First-principles data

the reaction MoCp(CO)2(NO)* + O* → MoCp(CO)(NO)* + CO2* on Mo(321) was studied in rev-vdW-DF2 (remark: this method missed its lab check; only an estimate, as no saddle converged; further bonds break past the saddle), where its E_a relative to separately adsorbed reactants equals 2.52 eV.
the reaction CH3C(C)CC(CH2)CH2* + O* → CH3C(C)CC(CH)CH2* + OH* on Ru(10-15) was studied in optB88-vdW//rev-vdW-DF2 (remark: the same calculation in rev-vdW-DF2 missed its lab check), where its E_a relative to separately adsorbed reactants equals 1.62 eV.
Within r2SCAN+rVV10//rev-vdW-DF2, the reaction WBr5* + BH2* → WBr4* + BH2Br* on W(110) (remark: the same calculation in rev-vdW-DF2 missed its lab check; only an estimate, as no saddle converged) is found to have an E_a relative to separately adsorbed reactants of 0.31 eV.
the Langmuir–Hinshelwood step SiN(CH₃)₂(a) + H(a) → HN(CH₃)₂(a) + Si(a) on the Si-terminated (011) face of PtSi (cell edges ordered b < a < c) was studied in optB88-vdW//rev-vdW-DF2 (remark: the same calculation in rev-vdW-DF2 missed its lab check; the saddle is only one stage's, and another may be higher; DFT didn't follow the whole path), where its E_a relative to separately adsorbed reactants equals 1.57 eV.